DFT results

* wurtzite aluminium nitride (P6_3mc), complex of a N vacancy and a Si-on-Al substitution, total magnetic moment 0 μB for q = -2 and 1 μB for q = -3: HSE06 (remark: one charge is never the lowest (negative U)) ΔQ (-2/-3) 3.84 amu^½ Å, largest single-atom relaxation between charge states -2 and -3 0.71 Å
* one In atom on free-standing pristine monolayer 1H-WSe2, at 4% biaxial tension, at the transition state for passing through: r2SCAN+rVV10 out-of-plane distance from the center plane of the sheet 1.73 Å, Bader charge on the In atom 0.86 e, Hirshfeld moment on In 0.07 μB, spin moment of the whole cell (N↑ − N↓) 1 μB, minimum In–Se distance 2.43 Å, minimum In–W distance 2.66 Å
* 5L-MoSe2 in the AbA/BcB/AbA/CaC/AbA stacking configuration, stacking sequence read from the bottom up, capital letters denote anions: optB86b-vdW (remark: not checked against measurements; sensitive to the choice of valence shells) van der Waals gap between the facing atomic planes of layers 1 and 2 from the bottom 3.167 Å, van der Waals gap between the facing atomic planes of layers 2 and 3 from the bottom 3.168 Å, van der Waals gap between the facing atomic planes of layers 3 and 4 from the bottom 3.169 Å, van der Waals gap between the facing atomic planes of layers 4 and 5 from the bottom 3.169 Å
* glassy HfOF2, reaction Hf* + 4 F* + 3 SiI4(g) → Hf vacancy + HfFI3(g) + 3 SiFI3(g) at a top Hf atom (originally bonded to 6 F), 1.39 nm² slab cell: ωB97M-V//r2SCAN+rVV10 (remark: r2SCAN+rVV10 missed its lab check on which materials etch; one site of one small amorphous model) overall reaction energy per atom removed 2.35 eV
* aqueous-phase scission of the gallium–oxygen bond in GaCl2(H2O)-OGa(OH)2(H2O) (a molecular model for Ga2O3) by H3PO4, 3 additional explicit H₂O, etchant at 1 mol L⁻¹, path starting with binding of the new group at the metal center: ωB97M-V/SMD//B3LYP-D4 (remark: this method missed its lab check; a structure keeps a stray imaginary mode; the metal has fewer neighbors than in many solids, so may react far more easily than its film; the metal may hold too few waters; ωB97M-V's barriers on metals are below measured ones; forms with a further bridge, which can be much lower, were left out) Gibbs free energy barrier at 25 °C (largest rise from the reactants or any preceding minimum) 34.8 kJ mol⁻¹, log10(k_Eyring/s⁻¹) per bond at 25 °C with 1 mol/L etchant 6.7
* tetragonal-phase (P4mm) BaTiO3 (001) capacitor with a SrO-ended SrRuO3(001) lower electrode and a Pd(001) upper electrode, shorted, 17-cation-plane film with TiO2 terminations, cubic-perovskite SrRuO3 and fcc Pd matched to the film in-plane lattice, sharp interfaces, single domain, P pointing toward the bottom interface: PBEsol on r2SCAN+rVV10 geometries (remark: not checked against measurements; sensitive to spin; a band edge is near the Fermi level in r2SCAN+rVV10, so carriers may spill into the film) E⊥ in the film (normal to the film plane, negative if opposing P) -1.2 MV/cm
* In-Ga-O in the amorphous phase (In:Ga at. ratio 3:1), In atom (bonded to 5 O; to 6 O without the defect; 2.59 Å from the defect) at an O vacancy holding one H (charge +1; as H on metal; the missing O was bonded to 4 In; nearest metals In at 2.2 Å, In at 2.4 Å, In at 2.6 Å, In at 2.7 Å and Ga at 2.9 Å): r2SCAN (remark: such values missed their lab check, which had only other elements; a learned potential made the glass) C_Q(¹¹⁵In) 167 MHz, quadrupolar asymmetry 0.38
* zinc-blende ZnSe (F-43m), Cl on Se's site next to Li on Zn's site, charge 0, C3v symmetry, local vibrational mode: the highest of 2, 2-fold degenerate: r2SCAN harmonic frequency shift on replacing the defect's ⁷Li with ⁶Li 27.9 cm⁻¹
* low-density a-InGaZnO4 model with ρ = 5.53 g·cm⁻³, O atom (neighbours Ga at 1.84 Å (which has 4 O), Ga at 1.85 Å (4 O), In at 2.17 Å (3 O); 2.86 Å from the defect) at an O vacancy holding one H (charge 0; as H on metal; the missing O was bonded to 4 In; nearest metals In at 2.2 Å, In at 2.3 Å, In at 2.6 Å, In at 2.7 Å and Ga at 3.6 Å): LAK on r2SCAN geometries (remark: not checked against measurements; a learned potential made the glass; this form is never the stable one in HSE06) ¹⁷O Fermi contact term -110 MHz, ¹⁷O hyperfine principal value (smallest in magnitude) -99.0 MHz, ¹⁷O hyperfine principal value (intermediate in magnitude) -99.0 MHz, largest-magnitude principal component of the oxygen-17 hyperfine interaction -132 MHz
* In-Ga-O in the amorphous phase (In:Ga at. ratio 1:2), O atom (bonded to 2 In and 1 Ga; 2.59 Å from the defect) at an O vacancy (charge +2; the missing O was bonded to 2 In and 2 Ga; nearest metals In at 2.0 Å, Ga at 2.3 Å, Ga at 2.4 Å, In at 2.5 Å and In at 3.5 Å): LAK on r2SCAN geometries (remark: such values missed their lab check; a learned potential made the glass) oxygen-17 quadrupolar coupling C_Q 5.68 MHz
* the product complex of the gas-phase ligand exchange Ru(acac)2(CO)2 + Al(CH3)3 → Ru(acac)(CH3)(CO)2 + Al(acac)(CH3)2, singlet; acac: acetylacetonate: ωB97M-V//ωB97X-D3(BJ) (remark: not checked against measurements) enthalpy minus the summed enthalpies of the isolated reactants, all at 298 K -169.2 kJ mol⁻¹
* O2 on Ge(100)-(2×1) where every dimer carries one SH on one atom and one H on the other, the SH always on the same side of the row, not dissociated, surface concentration 0.78E14 cm-2: rev-vdW-DF2//r2SCAN+rVV10 (remark: not checked against measurements; at best metastable, as a reacted form is lower in r2SCAN+rVV10) Ead (negative values indicate attraction to the surface) -0.09 eV
* interstitial O near the interface of HfO2 on Si(001), 0.7 Å into the Si from interface 1, the upper (001) face of Si against HfO2, bonded to 2 Hf + 1 Si at charge 0, bonded to 3 Hf at charge -2: r2SCAN (remark: one site in one model; includes a wider rearrangement of the stack; its rebonding leaves an atom further out short of a bond; the defect moves or rebonds away from this site; not converged with the cell's size; its depth differs with its charge; the same calculation in HSE06 missed its lab check) U_eff (q = -1) -1.96 eV
* Nb_1 on W(100): r2SCAN+rVV10 (remark: the slab's magnetism may be an artefact) energy change on exchange with a surface atom 0.093 eV
* amorphous In-Ga-Zn oxide (In:Ga:Zn = 3:1:1), O atom (bonded to 2 In and 1 Ga; 2.49 Å from the defect) at interstitial H (charge -1; as H on metal; nearest metals Zn at 1.6 Å, Ga at 1.8 Å, In at 3.1 Å, In at 3.3 Å and In at 3.3 Å): r2SCAN (remark: such values missed their lab check; a learned potential made the glass; usually not the lowest form at this charge) oxygen-17 quadrupolar coupling C_Q 6.17 MHz, quadrupolar asymmetry 0.52
* CH3CHCHC(CH3)O/NiAl(100) (Al-terminated): optB88-vdW//rev-vdW-DF2 (remark: the same calculation in rev-vdW-DF2 missed its lab check on binding energies) adsorption Gibbs free energy ΔG_ads(T, p) at T = 200 °C and p = 10 Pa, harmonic approximation -1.98 eV, adsorption Gibbs free energy ΔG_ads(T, p) at T = 300 °C and p = 10 Pa, harmonic approximation -1.68 eV, adsorption Gibbs free energy ΔG_ads(T, p) at T = 400 °C and p = 10 Pa, harmonic approximation -1.38 eV